Simulation summary

hexagonal GaN, pair made of a vacancy on the nitrogen sublattice and substitutional manganese on the gallium site, charge +1, spin 2, about Cs symmetry, nucleus: Ga with 3 N at 1.93 to 1.95 Å, 3.26 Å from the atom with the most spin, mean of 2 alike
functional: DD-PBE0 on HSE06 geometries
quadrupole coupling eQVzz/h of ⁶⁹Ga: 41.7 MHz
net spin on the atom (in its Voronoi cell): 0.024 electrons